Formula; Symmetry; Theory; Result
YMg₅Ni; Cmcm; r²SCAN; "mean Bader charge (Y) 1.39 e; mean Bader charge (Mg) 0.49 e; mean Bader charge (Ni) -3.82 e"
ScNiPdIn; F4̄3m; r²SCAN; "mean Bader charge (Sc) 1.59 e; mean Bader charge (Ni) -0.68 e; mean Bader charge (Pd) -1.09 e; mean Bader charge (In) 0.17 e"
CsNa₂Bi; P3̄m1; r2SCAN+rVV10; "mean Bader charge (Cs) 0.61 e; mean Bader charge (Na) 0.76 e; mean Bader charge (Bi) -2.14 e"
WMoNiB₂; Imm2; r²SCAN; "mean Bader charge (W) 0.91 e; mean Bader charge (Mo) 0.85 e; mean Bader charge (Ni) -0.28 e; mean Bader charge (B) -0.74 e"
SrPt2P2; P4/nmm; r²SCAN; "mean Bader charge (Sr) 1.42 e; mean Bader charge (Pt) -0.55 e; mean Bader charge (P) -0.17 e"
Nb₂MoRh; P4/mmm; r²SCAN; "mean Bader charge (Nb) 0.89 e; mean Bader charge (Mo) -0.54 e; mean Bader charge (Rh) -1.23 e"
AgInAs₂O₇; C2/c; r²SCAN; "mean Bader charge (Ag) 0.74 e; mean Bader charge (In) 2.11 e; mean Bader charge (As) 2.84 e; mean Bader charge (O) -1.22 e"
TaPt₁₄Cu; P4/mmm; r²SCAN; "mean Bader charge (Ta) 1.89 e; mean Bader charge (Pt) -0.17 e; mean Bader charge (Cu) 0.51 e"
BaPd(PO₄)₂; C2/m; r²SCAN; "mean Bader charge (Ba) 1.72 e; mean Bader charge (Pd) 1.69 e; mean Bader charge (P) 3.86 e; mean Bader charge (O) -1.39 e"
TiCuB; Cmcm; r²SCAN; "mean Bader charge (Ti) 1.49 e; mean Bader charge (Cu) -0.43 e; mean Bader charge (B) -1.06 e"
K₃VO₄; I4̄2m; r²SCAN; "mean Bader charge (K) 0.85 e; mean Bader charge (V) 2.23 e; mean Bader charge (O) -1.20 e"
CaMnSe2; P-3m1; r²SCAN; "mean Bader charge (Ca) 1.47 e; mean Bader charge (Mn) 1.19 e; mean Bader charge (Se) -1.33 e"
LaBe₁₃; Fm3̄c; r²SCAN; "mean Bader charge (La) 1.34 e; mean Bader charge (Be) -0.10 e"
Sc4SnO; C2/c; r²SCAN; "mean Bader charge (Sc) 0.86 e; mean Bader charge (Sn) -1.88 e; mean Bader charge (O) -1.56 e"
AgRhIO6; P-31c; r²SCAN; "mean Bader charge (Ag) 0.98 e; mean Bader charge (Rh) 1.59 e; mean Bader charge (I) 3.39 e; mean Bader charge (O) -0.99 e"
Pd₈SnAs₂; C2/m; r²SCAN; "mean Bader charge (Pd) -0.14 e; mean Bader charge (Sn) 0.81 e; mean Bader charge (As) 0.17 e"
C₁₄H₂₀O₃S; C2; r2SCAN+rVV10; "mean Bader charge (C) 0.02 e; mean Bader charge (H) 0.05 e; mean Bader charge (O) -1.30 e; mean Bader charge (S) 2.63 e"
Ca3Ni6IrB2; R-3m; r²SCAN; "mean Bader charge (Ca) 1.30 e; mean Bader charge (Ni) -0.32 e; mean Bader charge (Ir) -1.37 e; mean Bader charge (B) -0.31 e"
BiSnTaO₆; P3̄1c; r²SCAN; "mean Bader charge (Bi) 2.10 e; mean Bader charge (Sn) 2.58 e; mean Bader charge (Ta) 3.02 e; mean Bader charge (O) -1.28 e"
Ti₆N₅; C2/m; r²SCAN; "mean Bader charge (Ti) 1.57 e; mean Bader charge (N) -1.88 e"
NiSnSe₄; C2/m; r2SCAN+rVV10; "mean Bader charge (Ni) 0.54 e; mean Bader charge (Sn) 1.34 e; mean Bader charge (Se) -0.47 e"
La₄MgPd₁₅; P4/mmm; r²SCAN; "mean Bader charge (La) 1.47 e; mean Bader charge (Mg) 1.61 e; mean Bader charge (Pd) -0.50 e"
EuHf(PO₄)₂; C2/m; r²SCAN; "mean Bader charge (Eu) 1.72 e; mean Bader charge (Hf) 2.83 e; mean Bader charge (P) 3.89 e; mean Bader charge (O) -1.54 e"
D019 ZrNi₃; P6₃/mmc; r²SCAN; "mean Bader charge (Zr) 1.61 e; mean Bader charge (Ni) -0.54 e"
Er₄Sb₃; I4̄3d; r2SCAN+rVV10; "mean Bader charge (Er) 1.40 e; mean Bader charge (Sb) -1.87 e"
K₃SrMg₂Cl₉; P3̄m1; r2SCAN+rVV10; "mean Bader charge (K) 0.90 e; mean Bader charge (Sr) 1.61 e; mean Bader charge (Mg) 1.74 e; mean Bader charge (Cl) -0.87 e"
CaBiCr2O6; Pmn21; r2SCAN+U; "mean Bader charge (Ca) 1.60 e; mean Bader charge (Bi) 2.05 e; mean Bader charge (Cr) 1.93 e; mean Bader charge (O) -1.25 e"
Y₂Rh₄Ga₅; Fmmm; r²SCAN; "mean Bader charge (Y) 1.77 e; mean Bader charge (Rh) -1.06 e; mean Bader charge (Ga) 0.15 e"
La₂Pt₂Ge; Immm; r²SCAN; "mean Bader charge (La) 1.49 e; mean Bader charge (Pt) -1.18 e; mean Bader charge (Ge) -0.62 e"
LaMgCuIn; F-43m; r²SCAN; "mean Bader charge (La) 1.22 e; mean Bader charge (Mg) 1.43 e; mean Bader charge (Cu) -1.10 e; mean Bader charge (In) -1.55 e"
CoPd₄Au; Pmmm; r²SCAN; "mean Bader charge (Co) 0.56 e; mean Bader charge (Pd) -0.11 e; mean Bader charge (Au) -0.13 e"
VMnFeIr; F4̄3m; r²SCAN; "mean Bader charge (V) 1.17 e; mean Bader charge (Mn) 0.61 e; mean Bader charge (Fe) -0.09 e; mean Bader charge (Ir) -1.69 e"